First-principles data

We ran HSEsol on Ga3InAsSb2P (space group Pm) (remark: doubtful: the cell isn't fully relaxed) and found that its calculated E<sub>g</sub> (direct) is 0.746 eV and its hole conductivity effective mass (directional harmonic mean) is 0.117 m0.
When rhombohedral In<sub>4</sub>AlP<sub>4</sub>Sb (space group R3m) is calculated with HSE06, the calculated E<sub>g</sub> (direct) is 0.931 eV.
We ran HSE06 on IrAlS (space group Pmn21) and found that its calculated E<sub>g</sub> (direct) is 1.602 eV.
When tetragonal KAlS<sub>2</sub> (space group I-4m2) is calculated with rSCAN, the calculated E<sub>g</sub> (direct) is 3.365 eV.
We ran HSE06 on In2SbGaAlAs5 (space group Cm) (+1.5% uniaxial strain along [001]) and found that its calculated E<sub>g</sub> (direct) is 1.064 eV.
We ran HSE06+D3(BJ) on Hf2ZrS2Se4 (space group P3m1) and found that its calculated E<sub>g</sub> (direct) is 1.814 eV.
When monoclinic Mg<sub>2</sub>Zn<sub>2</sub>Se<sub>3</sub>Te (space group C2) is calculated with PBE0, the calculated E<sub>g</sub> (direct) is 3.374 eV.
When tetragonal SrGaAlS<sub>4</sub> (space group P4/nbm) is calculated with LDA, the calculated E<sub>g</sub> (direct) is 2.674 eV.